Q: What does HSE06 give for interstitial H near the Ge(001)/GeO2 interface (1.7 Å into the amorphous GeO2 from interface 1, bonded to 1 O at charge +1, bonded to 1 H at charge -1, Fermi level at the VBM of Ge, against H2 molecules) (remark: one site in one model; the H stays a proton, with its electrons on the stack's own atoms; not checked against measurements)?
A: The formation energy (q = 0) is 0.68 eV.